| Crystal | Symmetry | Case | Functional | Remark | Result |
|---|---|---|---|---|---|
| Rh3CuGa4 | C2/m | Co at the Rh position (Co_Rh) (12-fold site), 1 in 12 | hybrid DFT (HSE06) | - | energy of substitution 1.68 eV |
| YPSe4 | - | Sb at the P position (Sb_P) in a sheet, 1 in 6 | HISS+SOC | - | ionization potential (IP) 6.90 eV |
| In4GaBAs6 | P1 | neutral Ga-on-In antisite (site 1 of 4), 36-atom cell, from the pure elements | r2SCAN+D4 | doubtful: it includes the strain energy of another functional's geometry | defect formation energy -0.26 eV |
| InGaAl5P7 | R3m | neutral P-on-Al antisite (P_Al) (site 3 of 5), 42-atom cell, from the pure elements | BEEF-vdW | doubtful: it includes the strain energy of another functional's geometry | defect formation energy 3.16 eV |
| WMoSe2Te2 | Pmm2 | neutral Te-site vacancy (V_Te) (next to 3 Mo), 24-atom cell, from the pure elements | hybrid DFT (HSE06) | doubtful: it includes the strain energy of another functional's geometry | defect formation energy 2.92 eV |
| ZrTi3NbN5 | R3m | neutral Nb-on-Ti antisite (site 1 of 3), 40-atom cell, from the pure elements | GAM | doubtful: it includes the strain energy of another functional's geometry | defect formation energy 1.42 eV |
| Mg2Cd3Te5 | Cm | neutral Te-site vacancy (V_Te) (site 2 of 5), 30-atom cell, from the pure elements | hybrid DFT (HSE06) | doubtful: it includes the strain energy of another functional's geometry | defect formation energy 3.52 eV |
| TlInB2O6 | R-3 | - | MACE-MPA-0 (machine-learned potential) | - | Voigt–Reuss–Hill shear modulus 54.09 GPa; polycrystalline Young's modulus (Hill) 142.8 GPa; highest Γ-point phonon frequency of the simulation cell 1126 cm^-1; alloy formation enthalpy from the R-3c parent compounds InBO3 and TlBO3 -2.214 meV per atom; Hill-averaged Poisson ratio 0.320; longitudinal wave velocity of the polycrystalline aggregate 5.675 km s⁻¹ |